Compound; Space group; System; Method; Formation energy [eV per atom]
CoRh3Sb4S4; R3; -; DFT-HSE06; -0.68
CdSnGePAs; P1; -; r2SCAN+rVV10; -0.06
HfZn3AlGa2; C2/m, No. 12; C2/m site ordering, fraction of unlike pairs = 33%; PET-MAD-S 1.6 (machine-learned potential); -0.17
Ge3SSe2Te3; P3m1; -; r2SCAN+rVV10; -0.02